DFT results

According to RPBE on r2SCAN geometries, P_Au at the unstable stacking fault along the 1/6[112̄] slip path on (111) in gold (Au) (space group Fm3̄m, no. 225) (remark: not checked against measurements; a lower structure may be missing) has a segregation energy at the site closest to the fault plane (negative = bound) of -0.082 eV.
At the RPBE on r2SCAN geometries level, H interstitial at the (101̄2) coherent twin boundary in elemental ruthenium (Ru) (space group P6₃/mmc, no. 194) (remark: not checked against measurements) shows a segregation energy for the most stable site in the planar fault, with negative values meaning binding of -0.099 eV.
At the DFT (r2SCAN) level, Al-site B at the (112̄0) prism-plane stacking fault in aluminium nitride (AlN) (space group P6₃mc, no. 186) (with a shift of 1/2[1-101], charge 0) (remark: not checked against measurements) shows a segregation energy at the site closest to the fault plane (negative = bound) of -0.085 eV and a ΔE_seg (most favorable site near the fault, negative = segregation favored) of -0.262 eV.
At the rev-vdW-DF2 level, a substitutional Ta impurity at a lattice site 2.2 Å beneath the (0001) surface of Ti (remark: this method missed its lab check on pure metals; magnetic, but relaxed without spin; reference state: magnetic, but relaxed without spin) shows an energy of the impurity at this site relative to the same kind of site 4.5 Å deep (negative means more stable here) of 0.00 eV.
At the HSE06 on r2SCAN geometries (VASP) level, S on C's site at the intrinsic stacking fault on (111) in SiC (space group F-43m) (charge 0) (remark: not checked against measurements; the charge may not stay on the guest) shows a segregation energy at the site closest to the fault plane (negative = bound) of 0.865 eV and a ΔE_seg (most favorable site near the fault, negative = segregation favored) of 0.205 eV.
At the PBEsol on r2SCAN geometries level, Pb_W at the unstable stacking fault along the 1/2[111̄] slip path on (112) in wolfram (W) (space group Im3̄m, no. 229) (remark: not checked against measurements) shows a segregation energy at the site closest to the fault plane (negative = bound) of -1.442 eV.
At the HSE06 on r2SCAN geometries level, Zn on Ga's site at the I2 stacking fault on (0001) in GaN (space group P63mc) (charge -1) (remark: not checked against measurements) shows a dopant segregation energy at the site closest to the fault plane, taken from the side of the polar fault with the lower dopant energy, negative values meaning segregation is favored of 0.080 eV and a minimum segregation energy over sites near the planar fault, for the side of the polar fault on which the defect has the lower energy, negative if bound to the fault of 0.001 eV.
At the PBEsol on r2SCAN geometries level, Ni on W's site at the stacking fault on (110) in WSi2 (space group I4/mmm) (with a shift of 1/4[1-11]) (remark: not checked against measurements) shows a segregation energy at the site closest to the fault plane (negative = bound) of 0.378 eV and a ΔE_seg (most favorable site near the fault, negative = segregation favored) of -0.347 eV.